Simulation summary

| Crystal | Functional | B height above the topmost atoms of the clean surface [angstrom] | off-site displacement of B [angstrom] | Nearest B–Si separation [angstrom] | Nearest B–Mo separation [angstrom] | q_Bader(B) [e] | Maximum host-atom displacement Δr_max [angstrom] |
|---|---|---|---|---|---|---|---|
| substitutional B on one Si site 0.5 Å below the Si-terminated (112) surface of tetragonal MoSi2 | rev-vdW-DF2 | -0.71 | 0.41 | 2.13 | 2.35 | -0.99 | 1.02 |